Simulation summary

[DFT-LDA] Mn substituting for Si at the (110) twin boundary in MnP-type NiSi, 2.94 solute atoms per nm²: magnetic moment of the Mn impurity = 3.19 μB
[DFT-LDA] Mn substituting for Sc at the Σ5 (210)[001] symmetric tilt grain boundary in L12 Al3Sc, 2.68 solute atoms per nm²: magnetic moment of the Mn impurity = 2.62 μB
[r²SCAN] Mn occupying Ti sites at the (011) twin plane in C54 TiSi2, solute loading 3.53 atoms nm⁻², a the shortest axis, c the longest (remark: the solute's site lies off the boundary plane; the functionals differ on the solute's moment): magnetic moment of the Mn impurity = 2.29 μB
[GGA-PBEsol] grain-boundary Mn in fcc Cu (Σ13 symmetric tilt, plane (431), axis [-111]), substitutional at Cu site, 3.07 solute atoms/nm²: magnetic moment of the Mn impurity = 3.84 μB
[GGA-PBEsol] RuAl (CsCl structure) Σ3 (112)[1-10] STGB containing Mn substituted for Al, solute coverage 2.29 atoms/nm² (remark: the functionals differ on the solute's moment): magnetic moment of the Mn impurity = 1.83 μB
[GGA-PBEsol] Mn at the Σ3 (112)[1-10] symmetric tilt grain boundary (coherent twin) in bcc Mo, substituting for Mo, 2.74 solute atoms per nm² (remark: the functionals differ on the solute's moment): magnetic moment of the Mn impurity = 2.40 μB
[DFT-LDA] Mn substituting for Al at the (211) twin boundary in θ-CuAl2, 1.36 solute atoms per nm² (remark: may include another fault beside the boundary): magnetic moment of the Mn impurity = 2.90 μB
[GGA-PBEsol] NiAl (CsCl structure) Σ3 (111)[1-10] STGB containing Mn substituted for Al, solute coverage 1.76 atoms/nm²: magnetic moment of the Mn impurity = 3.48 μB
[r²SCAN] Mn at the (10-12)[1-210] symmetric tilt grain boundary in hcp Ru, substituting for Ru, 1.46 solute atoms per nm² (remark: the functionals differ on the solute's moment): magnetic moment of the Mn impurity = 2.77 μB